* C12H7N3OS (Cc): r2SCAN+rVV10 shifted to the HSE06 gap RI at 589 nm (along b) 1.78, refractive index at 3° from [001] at a wavelength of 589 nm 1.91, refractive index at 589 nm nearly normal to the bc plane 2.05